Compound & Space group & Functional & Result \\
\hline
intermetallic La2Mn17 & R-3m & PET-OMat-S (machine-learned potential) & Hill shear modulus 61.06 GPa; modulus of elasticity (Hill average) 154.2 GPa; elastic stiffness constant C11 199.3 GPa; elastic stiffness constant C12 70.93 GPa; elastic stiffness constant C13 67.14 GPa; elastic stiffness constant C33 168.5 GPa \\
Ag4TeSe5 & I4/m & r2SCAN & density of electronic states g(E) within roughly 0.2 eV on either side of the Fermi level 0.505 states/eV per atom \\